First-principles data

MS0 predicts that the (010) surface of monoclinic calcium yttrium hafnium arsenide (Ca₃YHf₂As₆) [C2/m] (5.9 Å slab) has a work function of 4.33 eV.
HSE06 gives the (110) surface of Co5CuGa4 [P4/mmm] (8.0 Å film) a work function of 4.24 eV.
optB86b-vdW predicts that a (001)-oriented slab of lanthanum iridium germanide (LaIrGe₂) (≈9-Å-thick layer) has a work function of 4.16 eV.
r²SCAN-L predicts that a sheet of TiSbSe4 [C2/m] (3 layers) has a work function of 5.58 eV.
PBEsol predicts that the (100) surface of Ta2WMn [Pmma] (8.9 Å film) has a work function of 4.73 eV.
r2SCAN gives the (110) surface of tetragonal niobium ruthenium germanide (NbRu₃Ge₂) [P4/mmm] (8.5 Å slab) a work function of 4.47 eV.
HSE06 predicts that the (101) surface of tetragonal TaNb₄Ga₃ intermetallic [I4/mcm] (11.3 Å slab) has a work function of 4.05 eV.
HSE06 gives a (100)-oriented slab of BaPt₂Ga₂ intermetallic (≈9-Å-thick layer) a work function of 3.36 eV.